Compound	Symmetry	Method	Remark	Total magnetic moment per atom [μB per atom]
rhombohedral GdBiO3	R-3	r2SCAN meta-GGA	-	0.00
beta-BiI	-	r²SCAN+rVV10	-	0.00
monoclinic AgGaSeS	Cc	r2SCAN meta-GGA	-	0.00
rhombohedral CaSc2O	R-3m	r2SCAN meta-GGA	-	0.00
monoclinic Ba2HgTeO6	C2/m	r2SCAN meta-GGA	-	0.00
rhombohedral Lu2Co3Al	R-3m	r2SCAN meta-GGA	the magnetic order is undecided	0.64
monoclinic Cu2TiTe3	C2/m	r²SCAN+rVV10	-	0.00
cubic Al8As7P	F-43m	HSE06 hybrid DFT	-	0.00
orthorhombic ScTi2N3	Immm	r2SCAN meta-GGA	-	0.00
cubic Ta3GaN	Pm-3m	r2SCAN meta-GGA	-	0.00
monoclinic Mn2Ti3O8	C2/m	HSE06 hybrid DFT	-	0.00
orthorhombic BaTe2O6	Cmcm	r²SCAN+rVV10	-	0.00
Ag2CuAsS4	I-42m	r2SCAN meta-GGA	-	0.00
orthorhombic F	Cmce	r²SCAN+rVV10	-	0.00
C40 CrSi2	-	r2SCAN meta-GGA	-	0.00
orthorhombic Li3Cu13	Amm2	r2SCAN meta-GGA	-	0.00
tetragonal PdCrTiO6	P4_2nm	r²SCAN+U	-	0.22
monoclinic MgB2O4	C2/c	r2SCAN meta-GGA	-	0.00
hexagonal CaHgSn	P6_3mc	r²SCAN+rVV10	-	0.00
orthorhombic Sr3SnS4	Cmmm	r²SCAN+rVV10	-	0.00
rhombohedral InGaSeS2	R3m	r²SCAN+rVV10	-	0.00
tetragonal MgAl2Te4	I-4	r2SCAN meta-GGA	-	0.00
tetragonal MoNi4As2	P4_2/mnm	r2SCAN meta-GGA	-	0.00
Li3TeSe3Cl	R3m	r²SCAN+rVV10	-	0.00
Ba2CuO2Br	R-3m	r²SCAN+rVV10	-	0.00
orthorhombic Mg2InSbN4	Pmn2_1	r2SCAN meta-GGA	-	0.00
cubic PtSbS	P2_13	r2SCAN meta-GGA	-	0.00
dolomite CaMg(CO3)2	-	r2SCAN meta-GGA	-	0.00
trigonal U2N2Se	P-3m1	r2SCAN meta-GGA	-	0.00
orthorhombic Zr5Co	Cmcm	r2SCAN meta-GGA	-	0.00
Ba3(AsO4)2	R-3m	r²SCAN+rVV10	-	0.00
monoclinic MgRuO4	P2/c	r2SCAN meta-GGA	-	0.00